DFT results

Task: estimate the r²SCAN result for AsBiSr₄ (Cmcm).
Answer: density 4.824 g/cm³, mean distance to the nearest neighbour 3.294 Å, lattice constant a 7.058 Å, lattice constant b 17.45 Å, lattice constant c 7.091 Å and mean distance from the Bi site to its 9 nearest neighbours 3.515 Å